When a neutral vacancy on the sulfur sublattice (VS) (next to 3 W) in WMo₃S₄Te₄ (space group P-6m2, #187) (simulation box of 48 atoms) is calculated with HSE06, the computed highest occupied to lowest unoccupied eigenvalue gap is 0.000 eV.
We ran HSE06 on P substituting for O (4-fold site) in LaSbO4 (space group C2/c) (1 in 16) and found that its computed highest occupied to lowest unoccupied eigenvalue gap is 1.382 eV, its net spin magnetic moment per cell is 1 μ_B and its highest spin magnetic moment among all atomic sites is 0.458 μ_B.
We ran LC-ωPBE on a neutral vacancy on the barium sublattice (VBa) in Ba₂Bi₂Se₅ (space group P-3m1, #164) (simulation box of 36 atoms) and found that its computed highest occupied to lowest unoccupied eigenvalue gap is 2.955 eV.
We ran HSE06 on a neutral indium-on-phosphorus antisite (InP) (next to 1 P) in ordered In₀.₅Ga₀.₅P (space group R-3m, #166) (simulation box of 32 atoms) and found that its computed highest occupied to lowest unoccupied eigenvalue gap is 0.000 eV.
When PbCd₂ZnSe₄ (space group Cm, #8) is calculated with PBEsol, the computed highest occupied to lowest unoccupied eigenvalue gap is 0.155 eV.
When In3N2P (space group P1) is calculated with PBEsol, the computed highest occupied to lowest unoccupied eigenvalue gap is 0.000 eV.
When sodium incorporated on the strontium sublattice (NaSr) in strontium aluminum niobate (space group Fm-3m, #225) (Na doping level: 25%) is calculated with HSE06, the computed highest occupied to lowest unoccupied eigenvalue gap is 0.000 eV.
When V substituting for Ti in CaTiGeO5 (space group C2/c) (1 in 4) is calculated with DD-r2SCANH, the computed highest occupied to lowest unoccupied eigenvalue gap is 4.336 eV, the net spin magnetic moment per cell is 1 μ_B and the highest spin magnetic moment among all atomic sites is 0.863 μ_B.
When lithium incorporated on the zinc sublattice (LiZn) (site 1 of 2) in CdHgZnSe₃ (space group P3m1, #156) (1 in every 6 substituted) is calculated with PBEsol, the computed highest occupied to lowest unoccupied eigenvalue gap is 0.000 eV.
When cerium incorporated on the actinium sublattice (CeAc) in AcIrH₆ (space group R-3m, #166) (1 in every 4 substituted) is calculated with PBEsol0, the computed highest occupied to lowest unoccupied eigenvalue gap is 4.178 eV, the net spin magnetic moment per cell is 1 μ_B and the highest spin magnetic moment among all atomic sites is 0.979 μ_B.
We ran PBEsol+D3(BJ) on a neutral vacancy on the phosphorus sublattice (VP) (site 1 of 3) in In₄NP₃ (space group P3m1, #156) (simulation box of 32 atoms) and found that its computed highest occupied to lowest unoccupied eigenvalue gap is 0.000 eV.
When As substituting for S in HgIn4P4S (space group R3m) (1 in 4) is calculated with HSE06, the computed highest occupied to lowest unoccupied eigenvalue gap is 0.000 eV.
We ran TM on phosphorus incorporated on the antimony sublattice (PSb) in CdSnAsSb (space group I2₁2₁2₁, #24) (P doping level: 12.5%) and found that its computed highest occupied to lowest unoccupied eigenvalue gap is 0.000 eV.
When nickel incorporated on the cadmium sublattice (NiCd) in chalcopyrite cadmium germanium diarsenide (1 in every 8 substituted) is calculated with HSE06 (remark: doubtful: the moment doesn't fit the electron count, so bands are partly filled on this k-mesh), the computed highest occupied to lowest unoccupied eigenvalue gap is 0.000 eV, the net spin magnetic moment per cell is 1.75 μ_B and the highest spin magnetic moment among all atomic sites is 1.080 μ_B.
We ran PBE0 on Ir substituting for Ti in cubic SrTiO3 (space group Pm-3m) (1 in 8) and found that its computed highest occupied to lowest unoccupied eigenvalue gap is 1.630 eV, its net spin magnetic moment per cell is 1 μ_B and its highest spin magnetic moment among all atomic sites is 0.673 μ_B.
We ran LDA on ordered Sc₀.₇₅Al₀.₂₅N (space group P2/m, #10) and found that its computed highest occupied to lowest unoccupied eigenvalue gap is 0.130 eV.
We ran HSE06 on Hg7ZnTe8 (space group Amm2) and found that its computed highest occupied to lowest unoccupied eigenvalue gap is 0.136 eV.
We ran SG4 on B incorporated on the Zn sublattice in wurtzite-stannite copper zinc silicon selenide (on 1 of 4 sublattice sites) and found that its computed highest occupied to lowest unoccupied eigenvalue gap is 0.000 eV.
When LiFeO₃ (space group P1, #1) is calculated with vdW-DF-cx (remark: not the ground state), the computed highest occupied to lowest unoccupied eigenvalue gap is 0.047 eV.
When ordered In₀.₆Ga₀.₄N (space group R3m, #160) is calculated with rVV10, the computed highest occupied to lowest unoccupied eigenvalue gap is 0.000 eV.
When Rb₂CuAuCl₆ (space group I4/mmm, #139) is calculated with r2SCAN+D4 (remark: doubtful), the computed highest occupied to lowest unoccupied eigenvalue gap is 0.214 eV.
We ran r2SCAN+SOC on Ba₁₉LaAu₈Bi₄ (space group C2/m, #12) and found that its computed highest occupied to lowest unoccupied eigenvalue gap is 0.000 eV.
We ran HSE06 on a neutral vacancy on the bismuth sublattice (VBi) in RbGaBiH (space group P3m1, #156) (simulation box of 36 atoms) and found that its computed highest occupied to lowest unoccupied eigenvalue gap is 0.000 eV.
We ran HSE06 on tungsten incorporated on the cadmium sublattice (WCd) in chalcopyrite cadmium silicon diarsenide (1 in every 8 substituted) and found that its computed highest occupied to lowest unoccupied eigenvalue gap is 0.850 eV.
We ran r2SCANh on vanadium incorporated on the mercury sublattice in stannite Cu₂HgSnTe₄ (1 in every 4 substituted) (remark: doubtful: the moment doesn't fit the electron count, so bands are partly filled on this k-mesh) and found that its computed highest occupied to lowest unoccupied eigenvalue gap is 0.000 eV, its net spin magnetic moment per cell is 2.5 μ_B and its highest spin magnetic moment among all atomic sites is 2.517 μ_B.
We ran HISS on Ti substituting for Cr in MgMnCr4Se8 (space group I-4m2) (1 in 8) and found that its computed highest occupied to lowest unoccupied eigenvalue gap is 1.576 eV, its net spin magnetic moment per cell is 32 μ_B and its highest spin magnetic moment among all atomic sites is 4.567 μ_B.
When germanium incorporated on the silicon sublattice (GeSi) in Ta₂RuSi₂ (space group C2/m, #12) (1 in every 12 substituted) is calculated with PBEsol, the computed highest occupied to lowest unoccupied eigenvalue gap is 0.000 eV.
When cobalt incorporated on the gold sublattice (CoAu) in Ba₂AuInO₄ (space group P4/mmm, #123) (1 in every 4 substituted) is calculated with HSE06, the computed highest occupied to lowest unoccupied eigenvalue gap is 2.239 eV, the net spin magnetic moment per cell is 2 μ_B and the highest spin magnetic moment among all atomic sites is 1.924 μ_B.
When AgSn₂As₃ (space group Cc, #9) is calculated with HSE06, the computed highest occupied to lowest unoccupied eigenvalue gap is 0.042 eV.
When a neutral nitrogen interstitial defect (Nᵢ) in Hf₄O (space group R-3, #148) (simulation box of 30 atoms) is calculated with HSE06, the computed highest occupied to lowest unoccupied eigenvalue gap is 0.000 eV.
We ran r2SCAN0 on a neutral Pb vacancy (site 1 of 3) in SrPb3Ti4O12 (space group Amm2) (40-atom cell) and found that its computed highest occupied to lowest unoccupied eigenvalue gap is 2.485 eV.
When a neutral lead self-interstitial (Pbᵢ) in ordered PbS₀.₇₅Se₀.₂₅ (space group Pmmm, #47) (simulation box of 32 atoms) is calculated with HSE06 (remark: doubtful: the k-mesh, or the interpolation on it, may be too coarse), the computed highest occupied to lowest unoccupied eigenvalue gap is 0.051 eV.